DFT results

According to HSE, a neutral As vacancy (site 4 of 4) in InGa6As4Sb3 [P1] (28-atom cell, from the pure elements) (remark: doubtful: it includes the strain energy of another functional's geometry) has a formation energy E_f of 3.1 eV.

According to GGA-PBEsol, the (110) surface of Sr4CaO5 [I4/m] (16.9 Å film) has an ionisation energy of 3.5 eV.

At the rev-vdW-DF2 level, a W2La3N6(101) slab [No. 139] (slab thickness = 3.9 Å) shows a DOS near E_F (about ±0.2 eV) of 0.438 states/eV per atom.

At the PET-OMat-S (machine-learned potential) level, the (110) surface of Hf2FePtSb2 [I-42d] (6.6 Å film) shows a γ_surf of 1.4 J/m^2.